Calculated properties

GGA-PBEsol gives Zn2IrTa (I-4m2, tetragonal) an E_form of -0.27 eV per atom.
HSE predicts that NiIrY2 (P2_1/m, monoclinic) (remark: doubtful: it includes the strain energy of another functional's geometry) has an E_form of -0.70 eV per atom.
SevenNet-0 (machine-learned potential) predicts that Co3Ti4 (P6_3/m, hexagonal) has an E_form of -0.32 eV per atom.
GGA-PBEsol predicts that CoY6Sb2 (P-62m, hexagonal) has an E_form of -0.64 eV per atom.
SOGGA gives Cu3Ni4Co (P3m1, trigonal) (remark: doubtful: it includes the strain energy of another functional's geometry) an E_form of 0.04 eV per atom.
GGA-PBEsol gives AlRbS2 (Ama2, orthorhombic) an E_form of -1.29 eV per atom.
PET-OMAD-S (machine-learned potential) gives WTi2VC4 (R3m) an E_form of -0.61 eV per atom.
PET-OMat-S (machine-learned potential) predicts that SnAg4Au4 (I4/mmm, tetragonal) has an E_form of -0.07 eV per atom.
r²SCAN predicts that Co2CuFeLa4Ge8 (Cm, monoclinic) (remark: doubtful: it includes the strain energy of another functional's geometry) has an E_form of -0.63 eV per atom.
LDA predicts that RhRb3Cl5F (Cm, monoclinic) (remark: doubtful: it includes the strain energy of another functional's geometry) has an E_form of -1.75 eV per atom.
MACE-MPA-0 (machine-learned potential) gives Ti2FePtSb2 (I-42d) an E_form of -0.66 eV per atom.
r²SCAN+D3(BJ) gives SnCuCa (P-62m, hexagonal) an E_form of -0.42 eV per atom.